Simulation summary

| Formula | Space group | Method | Result |
|---|---|---|---|
| Ge4Sb2Te2Ti3W | P4mm, No. 99 | DFT-r2SCAN | bulk modulus 110 GPa |
| F7SbSr | P-1, No. 2 | DFT-r2SCAN | mean atomic volume 14.9 Å3/atom |